{"compound": "Zr₃HfN₄", "space_group": "Pmm2, no. 25", "method": "r2SCAN meta-GGA", "E_f [eV/atom]": -1.89}
{"compound": "MgCd₂Zn₂O₅", "space_group": "R3m, no. 160", "method": "r2SCAN meta-GGA", "lowest optical-branch frequency at the BZ center (negative for an imaginary mode) [cm-1]": 32.36}
{"compound": "rutile NbO₂", "method": "MACE-MPA-0 (machine-learned potential)", "lowest optical-branch frequency at the BZ center (negative for an imaginary mode) [cm-1]": 98.80}
{"compound": "Cd₃HgS₂Se₂", "space_group": "R3m, no. 160", "method": "r2SCAN+D3(BJ)-ATM", "mean atomic volume [Å³/atom]": 26.9}
{"compound": "Sr₃Bi₂", "space_group": "R3̄, no. 148", "method": "r2SCAN meta-GGA", "lowest optical-branch frequency at the BZ center (negative for an imaginary mode) [cm-1]": 48.45}
{"compound": "Cd₂Sn₃O₈", "space_group": "C2/m, no. 12", "system": "P = 3 GPa", "method": "r2SCAN+D3(BJ)", "average ε_∞": 3.955, "long-wavelength refractive index n_∞ averaged over polarisation directions": 1.989}
{"compound": "MoIr", "space_group": "P4/mmm", "method": "r2SCAN meta-GGA", "bulk modulus B_0 [GPa]": 335}
{"compound": "Ca₂HfVN₄", "space_group": "P2/m, no. 10", "system": "in the unit cell of Ca₂HfTaN₄", "method": "DFT-LDA", "remark": "doubtful: the cells may be in different spin or electronic states, so their differences needn't come from the stated change", "N(E) within ~0.2 eV of E_F [states/eV per atom]": 0.449}
{"compound": "monoclinic InNbO₄", "system": "[100], [010] shear strain component = +3%", "method": "HSE06 hybrid DFT", "calculated VBM–CBM gap [eV]": 4.87}
{"compound": "LuZr₃", "space_group": "P6̄m2, no. 187", "method": "HSE06 hybrid DFT", "N(E) within ~0.2 eV of E_F [states/eV per atom]": 0.778, "⟨v_F⟩ [10⁵ m/s]": 3.130, "isotropic shear modulus μ (Hill approximation) [GPa]": 49.70, "aggregate Young's modulus Y (VRH) [GPa]": 123.5, "elastic constant C11 [GPa]": 153.2, "elastic constant C12 [GPa]": 47.83}
{"compound": "MgHfZnGa", "space_group": "Pmmm, no. 47", "method": "HISS", "lowest optical-branch frequency at the BZ center (negative for an imaginary mode) [cm-1]": 123.1}
{"compound": "In₃NAs₂", "space_group": "P3m1, no. 156", "system": "[0001] axis strained uniaxially by +1.5%", "method": "SevenNet-0 (machine-learned potential)", "E_strained − E_unstrained [meV/atom]": 1.111, "uniaxial stress σ (positive in tension) [GPa]": 0.943}
{"compound": "Au₂BrI", "space_group": "P4̄2₁m, no. 113", "system": "[110] axis strained uniaxially by +0.5%", "method": "DD-r2SCANH+SOC", "calculated VBM–CBM gap [eV]": 2.71}
{"compound": "RbInC₂O₆", "space_group": "R3̄, no. 148", "method": "r2SCAN meta-GGA", "remark": "without LO-TO splitting", "maximum zone-center phonon frequency (no LO-TO splitting) [cm-1]": 1414}
{"compound": "Cs2FCl", "space_group": "R-3m", "method": "DFT (PBEsol)", "elastic constant C33 [GPa]": 29.16, "elastic constant C44 [GPa]": 12.80, "ν (Hill average)": 0.313, "polycrystalline longitudinal sound velocity [km s⁻¹]": 2.718, "speed of sound (shear waves, polycrystal) [km s⁻¹]": 1.417, "θ_D from elastic constants [K]": 147.4}
{"compound": "ScGe", "space_group": "P2₁/m, no. 11", "method": "HSE06 hybrid DFT", "N(E) within ~0.4 eV of E_F [states/eV per atom]": 0.390}
{"compound": "Be₂Sn₂P₃As", "space_group": "C2, no. 5", "method": "PBEsol+D3(BJ)", "remark": "doubtful: it includes the strain energy of another functional's geometry", "E_f [eV/atom]": -0.19}
{"compound": "InGaSSe", "space_group": "P6₃mc, no. 186", "system": "[11̄00], [0001] shear strain component = +2.25%", "method": "HSE06+D3", "calculated VBM–CBM gap [eV]": 1.65}
{"compound": "BaAg₂SiSe₄", "space_group": "I222, no. 23", "method": "DD-r2SCANH", "calculated VBM–CBM gap [eV]": 1.63, "observed": "BaAg2SiSe4 (tetragonal, I-42m): band gap 1.83 eV"}
{"compound": "C54-TiSi₂", "system": "[001] axis strained uniaxially by +1.2%", "method": "SCAN+rVV10", "remark": "doubtful", "E_strained − E_unstrained [meV/atom]": 2.391}
{"compound": "InGaNSb", "space_group": "Pmn2₁, no. 31", "method": "r2SCAN+SOC", "N(E) within ~0.2 eV of E_F [states/eV per atom]": 0.126}
{"compound": "OsP4", "space_group": "C2221", "system": "on the lattice of FeP4", "method": "r2SCAN meta-GGA", "lowest optical-branch frequency at the BZ center (negative for an imaginary mode) [cm-1]": 142.7}
{"compound": "LaNiZnAl", "space_group": "R3m, no. 160", "method": "DFT (PBEsol)", "bulk modulus B_0 [GPa]": 78}
{"compound": "Mn₃NiAs", "space_group": "P4̄m2, no. 115", "method": "HSE06 hybrid DFT", "E_f [eV/atom]": 0.19}
{"compound": "KRb3Br4F4", "space_group": "Amm2", "method": "DFT (PBEsol)", "effective mass of electrons [mₑ]": 1.01}
{"compound": "TiSi₃C₄", "space_group": "P3m1, no. 156", "system": "P = 7.5 GPa", "method": "mBEEF", "mean atomic volume [Å³/atom]": 10.5}
{"compound": "AuGaTe₂", "space_group": "P1, no. 1", "system": "(001) plane strained biaxially by +1%, remaining dimensions unchanged", "method": "DFT-LDA", "calculated VBM–CBM gap [eV]": 0.32}
{"compound": "Na₂ZrBr₆", "space_group": "Fm3̄m, no. 225", "method": "DFT (PBEsol)", "mean atomic volume [Å³/atom]": 30.9}
{"compound": "Ag₃Ga", "space_group": "Pm3̄m, no. 221", "method": "DFT-LDA", "remark": "without LO-TO splitting", "maximum zone-center phonon frequency (no LO-TO splitting) [cm-1]": 181}
{"compound": "Ba3Si5", "space_group": "P-62m", "method": "DFT-LDA", "E_f [eV/atom]": -0.45}
{"compound": "In₃AlP₃Sb", "space_group": "R3m, no. 160", "method": "HSE06 hybrid DFT", "calculated lowest direct bandgap [eV]": 0.176}
{"compound": "SrScGa2", "space_group": "Amm2", "method": "DFT (PBEsol)", "theoretical density [g/cm³]": 4.691, "nearest-neighbor distance averaged over all atoms [Å]": 2.809, "mean Sc-site bond distance (CN = 6) [Å]": 2.874}